The (0 4 1) surface of ZrBi (Cmcm) was studied in r²SCAN+rVV10, where its work function equals 4.17 eV.
The (10-12) surface of Zr5Al3N (P63/mcm) was studied in r²SCAN, where its work function equals 4.01 eV.
Within r²SCAN, the (20-21) surface of Fe3Ni (P63/mmc) is found to have a work function of 4.64 eV.
Within r²SCAN, the (10-11) surface of Hf5Si3N (P63/mcm) is found to have a work function of 3.43 eV.
Within PBEsol, the (0001) surface of YHf3N4 (R-3m) is found to have a work function of 3.47 eV.
The (1 0 -1) surface of Magnéli phase V5O9 was studied in r²SCAN, where its work function equals 4.91 eV.
The (1 1 3) surface of HfZn2Ga (P4/mmm) was studied in r²SCAN+rVV10, where its work function equals 4.04 eV.
Within r²SCAN, the (01-12) surface of μ-phase Ta7Ni6 (nonmagnetic calculation) is found to have a work function of 4.42 eV.
The (0 1 1) surface of Sr3Ga8 (Immm) was studied in r²SCAN, where its work function equals 2.84 eV.
The (01-15) surface of Li4Sn (R-3m) was studied in r²SCAN, where its work function equals 3.08 eV.
The (001) surface of Ba2Sb (I4/mmm) was studied in r²SCAN+rVV10, where its work function equals 1.64 eV.
Within r²SCAN, the (102) surface of Fe5GeB2 (I4/mcm) is found to have a work function of 4.63 eV.
The (210) surface of YOsB2 (Pnma) was studied in r²SCAN, where its work function equals 3.88 eV.
The (1 3 0) surface of ScHf5Si4 (P4/m) was studied in r²SCAN, where its work function equals 3.85 eV.
The (1 0 0) surface of LiSc3O4 (I4/mmm) was studied in r²SCAN, where its work function equals 2.54 eV.
Within r²SCAN, the (1 3 1) surface of CaNiGe2 (Cmcm) (nonmagnetic calculation) is found to have a work function of 3.98 eV.